Calculated properties

Calculations on the reaction SiCl2I* → SiClI* + Cl* on Si-terminated CoSi2(111) with rev-vdW-DF2 yield a d(Cl–Si) at the transition state for the bond being cleaved of 2.83 angstrom, an imaginary frequency of the transition state (magnitude, rigid slab) of 82 cm-1, a q_ads(TS), net Bader charge of -0.48 e and a ZPE correction to Ea,fwd of -0.02 eV.